Calculated properties

formula	symmetry	case	theory	remark	result
aqueous conversion of [Ti(C2H3O3)(OH)(H2O)4]²⁺ (octahedral, singlet, ligand bound by 1 alcohol O, protonated at carboxyl O) to [Ti(C2H3O3)(OH)(H2O)3]²⁺ (octahedral, singlet, ligand bound by 1 alcohol O and 1 carboxyl O, protonated at carboxyl O)	-	balanced by liquid water; ligand, in any protonation state: glycolate	PBE0-D3(BJ)/SMD//B3LYP-D4 with no outer waters	not checked against measurements	change in standard Gibbs free energy at 25 °C 1.9 kJ/mol
tungsten monocarbide	P-6m2, no. 187	WC prototype, [2-1-10] compression, all other stresses zero	r²SCAN	the structure may change to another form before the highest stress; past the first instability in r2SCAN	energy increase ΔE over the unstrained state at 22% compressive strain 1740.0 meV/atom; energy increase ΔE over the unstrained state at 23% compressive strain 1903.9 meV/atom; energy increase ΔE over the unstrained state at 24% compressive strain 2073.8 meV/atom; energy increase ΔE over the unstrained state at 26% compressive strain 2445.4 meV/atom; energy increase ΔE over the unstrained state at 28% compressive strain 2871.1 meV/atom; energy increase ΔE over the unstrained state at 30% compressive strain 3374.3 meV/atom
reactant complex of the gas-phase ligand exchange Ni(tmeda)Cl2 + SiH3N(CH3)2 → Ni(N(CH3)2)(tmeda)Cl + SiH3Cl	-	triplet; tmeda: tetramethylethylenediamine	ωB97M-V//ωB97X-D3(BJ)	not checked against measurements	enthalpy relative to the separated reactants at 298 K -44.6 kJ/mol
O vacancy with added S near the amorphous SiO<sub>2</sub>/amorphous InGaZnO<sub>4</sub> interface	-	d<sub>int</sub> = 1.6 Å (in a-SiO<sub>2</sub>, from interface #1)	HSE06	one site in one model; this method missed its lab check	Fermi contact coupling of 33S at the atom carrying the most spin, charge state +1 23.8 MHz
hydroxylated wurtzite ZnO(0001) surface with 5.6 OH per nm² in bridge sites	-	surface Zn atom (bonded to 3 O, and to N of the adsorbate; 1.2 Å below the adsorbate-free surface's top heavy atom) beside the adsorbed product of the step O-H* + SnMe(NMe2)3 → O-SnMe(NMe2)2* + HNMe2, surface coverage 0.92 nm⁻²	HSE06 ΔSCF on r2SCAN+rVV10 geometries	its lab check passed, but had no case like this; the slab has an unscreened polarization field; the slab's own field lowers the top's lines by roughly 0.2 eV against the substrate's; its calibration, in a metal, may not carry over; the product may have lower forms	Zn 2p3/2 BE (vs. E<sub>vac</sub> of the adsorbate-free surface, one-point calibration to experiment) 1024.19 eV
tetragonal polymorph of ZrO<sub>2</sub> (P42/nmc) with 6.25% of its cation sites taken by La and 6.25% by V	-	fully relaxed Zr<sub>28</sub>La<sub>2</sub>V<sub>2</sub>O<sub>64</sub> supercell, one special quasi-random structure	HSE06 on r2SCAN+rVV10 geometries	not checked against measurements	computed E<sub>g</sub> (counting any defect levels) 4.0 eV
Hf(N(CH<sub>3</sub>)<sub>2</sub>)4(NH<sub>3</sub>)* ⟶ Hf(N(CH<sub>3</sub>)<sub>2</sub>)4* + NH<sub>3</sub>* at the Hf/N-terminated HfN(100) surface	-	-	RPBE//rev-vdW-DF2	this method puts whole depositions too far uphill	reaction energy E<sub>rxn</sub>, non-interacting separate adsorbates -1.00 eV
gaseous InH2(hmds)	-	name: (bis(trimethylsilyl)amido)dihydridoindium	G0W0@ωB97X-D3(BJ)//ωB97X-D3(BJ)	not checked against measurements	binding energy of occupied level 2, counted from the highest, with levels of like energy grouped 9.9 eV; binding energy of occupied level 3, counted from the highest, with levels of like energy grouped 10.7 eV; binding energy of occupied level 4, counted from the highest, with levels of like energy grouped 11.4 eV; binding energy of occupied level 5, counted from the highest, with levels of like energy grouped 11.7 eV; binding energy of occupied level 6, counted from the highest, with levels of like energy grouped 11.7 eV; binding energy of occupied level 7, counted from the highest, with levels of like energy grouped 13.5 eV
hexagonal lanthanum(III) oxide	-	Cu-on-La substitution (Cu<sub>La</sub>)	DD-RSH-CAM	-	shortest Cu–O separation, defect charge -1 1.92 Å; Δr(Cu) from the lattice site, q = -1 1.01 Å; shortest Cu–O separation, defect charge -2 1.88 Å; Δr(Cu) from the lattice site, q = -2 1.00 Å; shortest Cu–O separation, defect charge -4 2.22 Å; Δr(Cu) from the lattice site, q = -4 1.55 Å
single Zr atom on freestanding 1T-PtS<sub>2</sub> monolayer with two S vacancies at nearest sites on opposite faces	-	-	HSE06+rVV10 on r2SCAN+rVV10 geometries	the same calculation in r2SCAN+rVV10 missed its lab check; may not be converged; the empty opening is metastable	relative energy of the permeation transition state (reference: isolated atom) -7.60 eV; energy at the top of the pass-through path measured from the adatom state on the pristine monolayer -1.75 eV
β-Si3N4(0001) with 6.0 NH2 and 6.0 NH per nm²	-	band of the Si-N stretch of NH2 bonded to Si (mixed with the motion of the slab's own bonds; 4 modes per cell) at the reacting site before the step N-H* + Hf(MeCp)2Me(OMe) → N-Hf(MeCp)2(OMe)* + CH4, 1.5 nm² cell	rev-vdW-DF2	not checked against measurements	integrated IR absorption intensity per cell, polarised along the surface normal 80 km/mol
Hf<sub>0.5</sub>Zr<sub>0.5</sub>O<sub>2</sub> (polar orthorhombic Pca2₁) doped with Ga on 12.5% of the cation sublattice and charge-balanced by vacancies on 3.12% of O sites	-	on a (111) polar-phase template at +2% epitaxial strain, in its own energetically favored orientation, one Hf<sub>14</sub>Zr<sub>14</sub>Ga<sub>4</sub>O<sub>62</sub> quasirandom configuration	LDA	not checked against measurements; the best-oriented polar phase is strongly distorted	shortest lattice parameter of the pseudocubic cell 5.003 Å; intermediate pseudo-cubic cell parameter 5.063 Å; longest pseudocubic lattice parameter 5.215 Å